First-principles data

r²SCAN run on tetragonal MgHfSb (001) in P4/nmm, 14.7 Å slab finished: average distance from each atom to its closest neighbor = 2.985 Å, vertical distance between the film's topmost and bottommost nuclei = 11.93 Å, separation of the closest pair of atoms = 2.889 Å
r²SCAN run on orthorhombic In3SbTe2 (100) in Immm, 6.5 Å slab finished: average distance from each atom to its closest neighbor = 2.968 Å, vertical distance between the film's topmost and bottommost nuclei = 4.624 Å, separation of the closest pair of atoms = 2.920 Å
r²SCAN run on MgLa2Zn in P4/mmm, (110) surface, 5.3 Å film finished: average distance from each atom to its closest neighbor = 3.176 Å, vertical distance between the film's topmost and bottommost nuclei = 2.917 Å, separation of the closest pair of atoms = 3.149 Å
r²SCAN run on rhombohedral Sc2SbTe (11-20) in R3m, 4.0 Å slab finished: average distance from each atom to its closest neighbor = 2.800 Å, vertical distance between the film's topmost and bottommost nuclei = 2.759 Å, separation of the closest pair of atoms = 2.776 Å
r²SCAN run on Ag2TeI4 in I4/m, (100) surface, 12.0 Å film finished: average distance from each atom to its closest neighbor = 2.828 Å, vertical distance between the film's topmost and bottommost nuclei = 11.46 Å, separation of the closest pair of atoms = 2.745 Å
r²SCAN run on tetragonal Mg2NbPd3 (101) in P4/mmm, 8.5 Å slab finished: average distance from each atom to its closest neighbor = 2.675 Å, vertical distance between the film's topmost and bottommost nuclei = 7.754 Å, separation of the closest pair of atoms = 2.638 Å
HSE run on orthorhombic MgCdHgS3 (010) in Imm2, 10.3 Å slab finished: average distance from each atom to its closest neighbor = 2.463 Å, vertical distance between the film's topmost and bottommost nuclei = 8.641 Å, separation of the closest pair of atoms = 2.371 Å
rVV10 run on monoclinic Ge4SSe3 in P21/m, sheet, 2-layer finished: average distance from each atom to its closest neighbor = 2.552 Å, thickness between the outermost atoms = 8.206 Å, average spacing between adjacent layers = 5.537 Å
r²SCAN run on orthorhombic CsTlCu2Cl4 (100) in I222, 14.7 Å slab finished: average distance from each atom to its closest neighbor = 2.423 Å, vertical distance between the film's topmost and bottommost nuclei = 13.88 Å, separation of the closest pair of atoms = 2.109 Å
GGA-PBEsol run on FrZnBi, (11-20) film, approximately 9 Å thick, with P on the outermost Bi sites finished: average distance from each atom to its closest neighbor = 2.746 Å, thickness between the outermost atoms = 7.475 Å, distance from a substituent to the closest unsubstituted atom of the slab = 2.216 Å
r²SCAN run on tetragonal Ca5RhPd4 (110) in P4/mmm, 5.0 Å slab finished: average distance from each atom to its closest neighbor = 2.788 Å, vertical distance between the film's topmost and bottommost nuclei = 3.079 Å, separation of the closest pair of atoms = 2.676 Å
GGA-PBEsol run on triclinic Ir3Co4 (001) in P-1, 11.6 Å slab finished: average distance from each atom to its closest neighbor = 2.473 Å, vertical distance between the film's topmost and bottommost nuclei = 10.57 Å, separation of the closest pair of atoms = 2.371 Å
r²SCAN run on rhombohedral Pt2CuZn (11-20) in R-3m, 4.1 Å slab finished: average distance from each atom to its closest neighbor = 2.563 Å, vertical distance between the film's topmost and bottommost nuclei = 3.012 Å, separation of the closest pair of atoms = 2.449 Å
r²SCAN run on Li4CuNBr2 in Immm, (100) surface, 5.5 Å film finished: average distance from each atom to its closest neighbor = 2.097 Å, vertical distance between the film's topmost and bottommost nuclei = 3.870 Å, separation of the closest pair of atoms = 1.776 Å
GGA-PBEsol run on Ti3VFe4 in P4/mmm, (110) surface, 8.2 Å film finished: average distance from each atom to its closest neighbor = 2.394 Å, vertical distance between the film's topmost and bottommost nuclei = 6.330 Å, separation of the closest pair of atoms = 2.260 Å
r²SCAN run on FeCuO3 in R-3, (0001) surface, 13.6 Å film (remark: not the ground state) finished: average distance from each atom to its closest neighbor = 1.861 Å, vertical distance between the film's topmost and bottommost nuclei = 12.10 Å, separation of the closest pair of atoms = 1.824 Å
r²SCAN run on tetragonal Cs2IrCl4Br2 (101) in I4/mmm, 11.9 Å slab finished: average distance from each atom to its closest neighbor = 2.655 Å, vertical distance between the film's topmost and bottommost nuclei = 9.091 Å, separation of the closest pair of atoms = 2.336 Å
r²SCAN run on orthorhombic TaNbSi (110) in Fmmm, 4.4 Å slab finished: average distance from each atom to its closest neighbor = 2.549 Å, vertical distance between the film's topmost and bottommost nuclei = 2.602 Å, separation of the closest pair of atoms = 2.511 Å
r²SCAN run on cubic TaNi2Ga (110) in Fm-3m, 6.3 Å slab finished: average distance from each atom to its closest neighbor = 2.498 Å, vertical distance between the film's topmost and bottommost nuclei = 4.190 Å, separation of the closest pair of atoms = 2.463 Å
GGA-PBEsol run on LaScAgGa, (110) film, approximately 13 Å thick, with Sn on the outermost Ga sites finished: average distance from each atom to its closest neighbor = 2.940 Å, thickness between the outermost atoms = 10.77 Å, distance from a substituent to the closest unsubstituted atom of the slab = 3.021 Å
r²SCAN run on tetragonal FeCoHfSi2 (100) in I-4m2, 7.5 Å slab finished: average distance from each atom to its closest neighbor = 2.322 Å, vertical distance between the film's topmost and bottommost nuclei = 5.910 Å, separation of the closest pair of atoms = 2.166 Å
r²SCAN run on hexagonal Ta4GaAlC2 (11-20) in P-6m2, 4.6 Å slab finished: average distance from each atom to its closest neighbor = 2.261 Å, vertical distance between the film's topmost and bottommost nuclei = 3.047 Å, separation of the closest pair of atoms = 2.055 Å
HSE run on monoclinic CaLa2HfO6 (010) in P21/c, 6.0 Å slab finished: average distance from each atom to its closest neighbor = 2.115 Å, vertical distance between the film's topmost and bottommost nuclei = 5.115 Å, separation of the closest pair of atoms = 1.944 Å
r²SCAN run on CoPdAu2Sn4 in C2/m, (010) surface, 6.2 Å film finished: average distance from each atom to its closest neighbor = 2.596 Å, vertical distance between the film's topmost and bottommost nuclei = 4.185 Å, separation of the closest pair of atoms = 2.501 Å
GGA-PBEsol run on ScNbCo2 in P4/mmm, (110) surface, 6.4 Å film finished: average distance from each atom to its closest neighbor = 2.520 Å, vertical distance between the film's topmost and bottommost nuclei = 4.672 Å, separation of the closest pair of atoms = 2.390 Å
GGA-PBEsol run on SrCuSn2, (001) film, about 9 Å thick, with Pb for the outermost Sn finished: average distance from each atom to its closest neighbor = 2.798 Å, thickness between the outermost atoms = 7.607 Å, distance from a substituent to the closest unsubstituted atom of the slab = 2.632 Å
r²SCAN run on Sc4CP2 in Pbam, (010) surface, 5.2 Å film finished: average distance from each atom to its closest neighbor = 2.373 Å, vertical distance between the film's topmost and bottommost nuclei = 4.004 Å, separation of the closest pair of atoms = 2.269 Å
rVV10 run on tetragonal UNI in P4/nmm, sheet, 2-layer finished: average distance from each atom to its closest neighbor = 2.670 Å, thickness between the outermost atoms = 15.80 Å, average spacing between adjacent layers = 9.454 Å
GGA-PBEsol run on monoclinic Mn2Ni4Zn3 (001) in C2/m, 7.4 Å slab finished: average distance from each atom to its closest neighbor = 2.430 Å, vertical distance between the film's topmost and bottommost nuclei = 6.350 Å, separation of the closest pair of atoms = 2.404 Å
r²SCAN run on ZrRh3Zn2 in P-3m1, (10-10) surface, 11.3 Å film finished: average distance from each atom to its closest neighbor = 2.578 Å, vertical distance between the film's topmost and bottommost nuclei = 10.01 Å, separation of the closest pair of atoms = 2.475 Å
GGA-PBEsol run on VRhAs in Pnma, (100) surface, 12.1 Å film (remark: doubtful) finished: average distance from each atom to its closest neighbor = 2.383 Å, vertical distance between the film's topmost and bottommost nuclei = 10.24 Å, separation of the closest pair of atoms = 2.275 Å
HSE run on rock-salt SrPo (001), 6.8 Å slab finished: average distance from each atom to its closest neighbor = 3.374 Å, vertical distance between the film's topmost and bottommost nuclei = 3.685 Å, separation of the closest pair of atoms = 3.374 Å